First-principles data

We ran transition-state theory on PBEsol with r²SCAN+rVV10's prefactor on an isolated Ir adatom on Cu(100) under 1.5% biaxial tensile strain (remark: not checked against measurements; the prefactor is assumed, and may be tenfold off) and found that its adatom-surface atom exchange rate per path at 25 °C is 11000 s⁻¹, its adatom-surface atom exchange rate per path at 100 °C is 560000 s⁻¹, its adatom-surface atom exchange rate per path at 250 °C is 4.8e+07 s⁻¹ and its adatom-surface atom exchange rate per path at 400 °C is 5.6e+08 s⁻¹.